crystal	symmetry	functional	remark	mixing enthalpy with respect to R3̄m ThNF and R3̄m ThNCl [meV atom⁻¹]
Th₄N₄Cl₃F	Cm	DFT (r2SCAN)	doubtful: the cell and its end members may not have kept one structure	22.20